Simulation summary

compound	space group	system	functional	E_surf [J m-2]	experimental value
TiO₂(B)	C2/m	(100) face, 11.7 Å thick	DFT (PBEsol)	0.79	TiO2 (rutile, P42/mnm): mean surface energy 2.2 J/m² (surface enthalpy)
scheelite-type ZrSiO₄	-	(001) face, 10.6 Å thick	SevenNet-l3i5 (machine-learned potential)	0.90	-